clean Si(111) (2×2) surface with adatoms and rest atoms, etch step SF4(g) → F (on 1 Si) + SF3 (on 1 Si) (SF4 breaking its S-F bond), surface unit cell of 1.54 nm²
functional: rev-vdW-DF2//r²SCAN+rVV10
remark: not checked against measurements
adsorption energy before reaction (negative if bound): -0.64 eV
reaction energy (from the separated reactants to the product): -3.68 eV

bare α-quartz SiO2(0001), closed by siloxane bridges, etch step (*O)SiF3 + Cl2(g) → *OCl + SiClF3(g) (Cl2 breaking the last Si-O back bond; once the site has reacted with 3 HF), 1.44 nm² cell
functional: HSE06-D3(BJ)//r²SCAN+rVV10 with a ωB97M-V cluster correction
remark: not checked against measurements
adsorption energy before reaction (negative if bound): -0.24 eV
reaction energy (from the separated reactants to the separated products): 1.40 eV
reaction energy (from the separated reactants to the adsorbed products, before desorption): 1.16 eV
desorption energy of the gaseous product: 0.25 eV

bare wurtzite ZnO(10-10), etch step CF3I(g) → CF3 (on 1 O) + I (on 2 Zn) (CF3I breaking its C-I bond), 1.34 nm² cell
functional: rev-vdW-DF2//r²SCAN+rVV10
remark: not checked against measurements
adsorption energy before reaction (negative if bound): -0.84 eV
reaction energy (from the separated reactants to the product): -2.68 eV

β-Si3N4(0001) terminated with 6.0 NH2 and 6.0 NH groups per nm², reaction N-W(NtBu)2(NMe2)* + N2H4 → N-W(NtBu)2(NHNH2)* + HNMe2 (co-reactant's ligand exchange; following N-H* + W(NtBu)2(NMe2)2 → N-W(NtBu)2(NMe2)* + HNMe2; the grafted W is bonded to one NH of the surface), 1.50 nm² surface cell
functional: RPBE//r²SCAN+rVV10
remark: not checked against measurements
adsorption energy before reaction (negative if bound): 0.02 eV
reaction energy (from the separated reactants to the separated products): -0.14 eV
reaction energy (from the separated reactants to the separated products, at the best site found): -0.23 eV
reaction energy (from the separated reactants to the adsorbed products, before desorption): 0.77 eV
desorption energy of the gaseous product: -0.92 eV

a-Ta2O5 slab with a surface OH concentration of 4.7 per nm², reaction O-TaCl4* + H2O → O-TaCl3(OH)* + HCl (co-reactant's ligand exchange; following O-H* + TaCl5 → O-TaCl4* + HCl; the grafted Ta is bonded to one O of the surface; one surface proton has also moved), 1.27 nm² surface cell
functional: HSE06-D3(BJ)//r²SCAN+rVV10
remark: not checked against measurements; one patch of a glass that a learned potential made; the reference surface relaxed to a lower form
adsorption energy before reaction (negative if bound): -0.89 eV
reaction energy (from the separated reactants to the separated products): 0.33 eV
reaction energy (from the separated reactants to the separated products, at the best site found): 0.08 eV
reaction energy (from the separated reactants to the adsorbed products, before desorption): -0.11 eV
desorption energy of the gaseous product: 0.44 eV

Ge(111):H (1 H per top Ge), etch step (*Ge)SiH2Cl + H2O(g) → *GeH + SiH2Cl(OH)(g) (H2O breaking the last Si-Ge back bond), 1.25 nm² supercell
functional: r²SCAN+rVV10
remark: not checked against measurements
adsorption energy before reaction (negative if bound): -0.19 eV
reaction energy (from the separated reactants to the separated products): -0.55 eV
reaction energy (from the separated reactants to the adsorbed products, before desorption): -0.78 eV
desorption energy of the gaseous product: 0.23 eV